First-principles data

clean In₂O₃(111), bixbyite (D5_3) structure, reaction In* + CH3SH(g) → In(SCH3)* + H* (on O) at a top In atom (originally bonded to 5 O), periodic surface cell, 1.78 nm² in area | rev-vdW-DF2//r2SCAN+rVV10 (remark: not checked against measurements; a state may be metastable) | energy of reaction for ligand uptake: -0.86 eV
ScF3(100) at its sixfold site, reaction ScCl2* + F* + SiCl4(g) → ScCl3* + SiFCl3(g) at a top Sc atom (originally bonded to 6 F), 1.62 nm² cell | rev-vdW-DF2//r2SCAN+rVV10 (remark: not checked against measurements; a state may be metastable) | energy of reaction for ligand uptake: 0.16 eV
α-cristobalite SiO2(101) with 4.9 F per nm², reaction Si* + F* + CH3COOH(g) → Si(CH3COO)* + HF(g) at a top Si atom (originally bonded to 3 O and 1 F), 1.63 nm² cell | ωB97M-V//r2SCAN+rVV10 (remark: not checked against measurements) | energy of reaction for ligand uptake: 0.42 eV
clean m-HfO₂(1̄11), reaction Hf(OiPr)3* + iPrOH(g) → Hf(OiPr)4* + H* (on O) at a top Hf atom (originally bonded to 6 O), periodic surface cell, 1.31 nm² in area | r2SCAN+rVV10 (remark: not checked against measurements; a state may be metastable; crowded by its periodic images; the last uptake includes an O atom's return to its site) | energy of reaction for ligand uptake: -1.04 eV
a-Al₂O₃ with an areal fluorine density of 7.2×10¹⁴ cm⁻², reaction AlCl2* + F* + SiCl4(g) → AlCl3* + SiFCl3(g) at a top Al atom (originally bonded to 2 O and 2 F), periodic surface cell, 1.11 nm² in area | ωB97M-V//r2SCAN+rVV10 (remark: not checked against measurements; a state may be metastable; one patch of a glass that a learned potential made; the surface is metastable, as it has a lower form) | energy of reaction for ligand uptake: 0.59 eV
α-AlF3(01-12) with one added AlF3 unit, reaction Al(SCH3)2* + F* + CH3SH(g) → Al(SCH3)3* + HF(g) at the added Al atom (originally bonded to 5 F), 1.92 nm² cell | HSE06-D3(BJ)//r2SCAN+rVV10 (remark: not checked against measurements) | energy of reaction for ligand uptake: 0.71 eV
adsorbate-free MnO(100), reaction Mn(acac)* + Hacac(g) → Mn(acac)2* + H* (on O) at a top Mn atom (originally bonded to 5 O), periodic surface cell, 1.35 nm² in area | r2SCAN+rVV10 (remark: not checked against measurements; a state may be metastable; a structure isn't fully relaxed) | energy of reaction for ligand uptake: -1.57 eV
SrF₂(111), reaction Sr* + F* + Al(CH3)3(g) → Sr(CH3)* + AlF(CH3)2(g) at a top Sr atom (originally bonded to 7 F), periodic surface cell, 1.29 nm² in area | RPBE//r2SCAN+rVV10 (remark: not checked against measurements) | energy of reaction for ligand uptake: 1.16 eV
HfF₄ in amorphous form, reaction HfH* + F* + SiH4(g) → HfH2* + SiH3F(g) at a top Hf atom (originally bonded to 6 F), periodic surface cell, 1.39 nm² in area | RPBE//r2SCAN+rVV10 (remark: not checked against measurements; one site of one small amorphous model) | energy of reaction for ligand uptake: 0.29 eV
β-PbF₂ (111) surface, reaction Pb* + F* + Si(CH3)3(OCH3)(g) → Pb(OCH3)* + SiF(CH3)3(g) at a top Pb atom (originally bonded to 7 F), periodic surface cell, 1.35 nm² in area | r2SCAN+rVV10 (remark: not checked against measurements) | energy of reaction for ligand uptake: -0.03 eV
amorphous GaF3, reaction GaCl2* + F* + HCl(g) → GaCl3* + HF(g) at a top Ga atom (originally bonded to 5 F), 1.39 nm² cell | rev-vdW-DF2//r2SCAN+rVV10 (remark: not checked against measurements; a state may be metastable; one site of one small amorphous model) | energy of reaction for ligand uptake: 0.04 eV
LaF₃(0001), reaction La(C2H5)2* + F* + Zn(C2H5)2(g) → La(C2H5)3* + ZnF(C2H5)(g) at a top La atom (originally bonded to 9 F), periodic surface cell, 1.33 nm² in area | rev-vdW-DF2//r2SCAN+rVV10 (remark: not checked against measurements; a state may be metastable) | energy of reaction for ligand uptake: 3.00 eV
(010) surface of fluorinated β-Ga₂O₃, 11.6 F atoms/nm², reaction Ga* + F* + HNMe2(g) → Ga(NMe2)* + HF(g) at a top Ga atom (originally bonded to 3 F and 2 O), periodic surface cell, 1.37 nm² in area | rev-vdW-DF2//r2SCAN+rVV10 (remark: not checked against measurements; the surface is metastable, as it has a lower form) | energy of reaction for ligand uptake: -0.56 eV
(110)-oriented rutile SnO₂ with a bare surface, reaction Sn(HCOO)3* + HCOOH(g) → Sn(HCOO)4* + H* (on O) at a top Sn atom (originally bonded to 5 O), periodic surface cell, 1.29 nm² in area | r2SCAN+rVV10 (remark: not checked against measurements; a state may be metastable; sensitive to the slab's thickness; the last uptake includes an O atom's return to its site) | energy of reaction for ligand uptake: -0.04 eV
amorphous HfOF2, reaction Hf* + F* + Al(CH3)3(g) → Hf(CH3)* + AlF(CH3)2(g) at a top Hf atom (originally bonded to 6 F), 1.39 nm² cell | r2SCAN+rVV10 (remark: not checked against measurements; one site of one small amorphous model) | energy of reaction for ligand uptake: 0.23 eV
bare rutile TiO2(110), reaction Ti(CH3COO)* + CH3COOH(g) → Ti(CH3COO)2* + H* (on O) at a top Ti atom (originally bonded to 5 O), 1.15 nm² cell | rev-vdW-DF2//r2SCAN+rVV10 (remark: not checked against measurements; a state may be metastable; sensitive to the slab's thickness) | energy of reaction for ligand uptake: -0.66 eV
(101̄0) surface of fluorinated wurtzite-type ZnO, 11.9 F atoms/nm², reaction Zn* + F* + HI(g) → ZnI* + HF(g) at a top Zn atom (originally bonded to 4 F and 1 O), periodic surface cell, 1.34 nm² in area | HSE06-D3(BJ)//r2SCAN+rVV10 (remark: not checked against measurements; the surface is metastable, as it has a lower form) | energy of reaction for ligand uptake: -1.11 eV
NiCl₂(101̄4), reaction Ni* + THF(g) → Ni(THF)* at a top Ni atom (originally bonded to 5 Cl), periodic surface cell, 1.44 nm² in area | r2SCAN+rVV10 (remark: not checked against measurements) | energy of reaction for ligand uptake: -1.10 eV
SnF4(001), reaction Sn(CH3)2* + F* + CH4(g) → Sn(CH3)3* + HF(g) at a top Sn atom (originally bonded to 6 F), 1.65 nm² cell | rev-vdW-DF2//r2SCAN+rVV10 (remark: not checked against measurements; a state may be metastable) | energy of reaction for ligand uptake: 1.15 eV
CoCl₂(101̄4), reaction CoBr* + Cl* + HBr(g) → CoBr2* + HCl(g) at a top Co atom (originally bonded to 5 Cl), periodic surface cell, 1.49 nm² in area | ωB97M-V//r2SCAN+rVV10 (remark: not checked against measurements) | energy of reaction for ligand uptake: -0.12 eV
clean m-HfO₂(1̄11), reaction Hf(CF3COO)2* + CF3COOH(g) → Hf(CF3COO)3* + H* (on O) at a top Hf atom (originally bonded to 6 O), periodic surface cell, 1.31 nm² in area | HSE06-D3(BJ)//r2SCAN+rVV10 (remark: not checked against measurements; a state may be metastable) | energy of reaction for ligand uptake: -2.10 eV
β-ZrF₄ (100) surface, reaction Zr* + F* + HNMe2(g) → Zr(NMe2)* + HF(g) at a top Zr atom (originally bonded to 6 F), periodic surface cell, 1.54 nm² in area | r2SCAN+rVV10 (remark: not checked against measurements) | energy of reaction for ligand uptake: 0.62 eV
β-ZrF₄ (100) surface, reaction ZrBr3* + F* + SiBr4(g) → ZrBr4* + SiFBr3(g) at a top Zr atom (originally bonded to 6 F), periodic surface cell, 1.54 nm² in area | r2SCAN+rVV10 (remark: not checked against measurements; a state may be metastable) | energy of reaction for ligand uptake: 0.41 eV
MgCl₂(101̄4), reaction Mg(NMe3)* + NMe3(g) → Mg(NMe3)2* at a top Mg atom (originally bonded to 5 Cl), periodic surface cell, 1.56 nm² in area | r2SCAN+rVV10 (remark: not checked against measurements; a state may be metastable) | energy of reaction for ligand uptake: -0.21 eV
YF₃(010), reaction YH2* + F* + SiH4(g) → YH3* + SiH3F(g) at a top Y atom (originally bonded to 8 F), periodic surface cell, 1.66 nm² in area | HSE06-D3(BJ)//r2SCAN+rVV10 (remark: not checked against measurements) | energy of reaction for ligand uptake: 1.22 eV